DFT results

Task: estimate the transition-state theory on r2SCAN+rVV10 result for MoF6 adsorbed on a full inhibitor layer of acetic acid (bound by AcOH + OH* → C2H3O2* + H2O; 5.4 per nm²), less one molecule per cell, on amorphous Al₂O₃ with 7.2 OH/nm² (1.11 nm² slab cell, gas phase at 10 Pa) (remark: not checked against measurements; one patch of a glass that a learned potential made; the reference layer relaxed to a lower form; the slab has a lower form; with estimated vibrations).
Answer: log10 θ_eq of the intact molecule at 400 °C, neglecting reactions -8.0